Calculated properties

crystal & space group & system & theory & remark & nearest-neighbour Ti–P distance, charge state -1 [angstrom] \\
\hline
InAl3P4 & P-43m & interstitial Ti, an ordered alloy & r²SCAN & this charge state isn't settled & 2.54 \\